Calculated properties

According to r²SCAN+rVV10//rev-vdW-DF2, SiH$_{4}$* → SiH$_{3}$* + H* on Mo(110) precovered with 6.2 Br/nm² (1.12 nm² cell) (remark: the same calculation in rev-vdW-DF2 missed its lab check on clean surfaces' barriers) has an E$_{TS}$ − E(gas-phase reactant) of -1.45 eV.
At the r²SCAN+rVV10//rev-vdW-DF2 level, Si$_{2}$H$_{6}$* → SiH$_{3}$SiH$_{2}$* + H* on Ru(0001) precovered with 5.9 O/nm² (1.02 nm² cell) (remark: the same calculation in rev-vdW-DF2 missed its lab check on clean surfaces' barriers) shows an E$_{TS}$ − E(gas-phase reactant) of -4.56 eV.